Within PBEsol ΔSCF on r2SCAN+rVV10 geometries, a surface O atom (bonded to Si, and to Zr of the adsorbate; 0.1 Å below the adsorbate-free surface's top heavy atom) beside reacted Zr(NEtMe)4 (turned into C12H34N4Zr (with H2 from the slab, on O)) on α-cristobalite SiO2(101) with 4.9 Q³ silanols/nm² (coverage 0.61 per nm²) (remark: its lab check passed, but had no case like this; other products may be lower) is found to have an O 1s binding energy (referenced to the vacuum level of the adsorbate-free surface, calibrated to one measured line) of 536.66 eV and an O 1s core-level shift with respect to the substrate line of -1.29 eV.
Within PBEsol ΔSCF on r2SCAN+rVV10 geometries, a surface O atom (bonded to Hf, and to Hf of the adsorbate; accepting an H bond from O; level with the adsorbate-free surface's top heavy atom) beside the adsorbed product of the step O-Hf(NMe2)3* → O-HfH(NMe2)2* + MeN=CH2 (earlier: Hf(NMe2)4 binds at O-H and loses NMe2 as HNMe2) on hydroxylated monoclinic HfO2 (-111) facet with 2.3 terminal OH and 2.3 μ-OH groups per nm² (coverage 0.76 per nm²) (remark: its lab check passed, but had no case like this; the product may have lower forms) is found to have an O 1s binding energy (referenced to the vacuum level of the adsorbate-free surface, calibrated to one measured line) of 535.27 eV and an O 1s core-level shift with respect to the substrate line of -0.08 eV.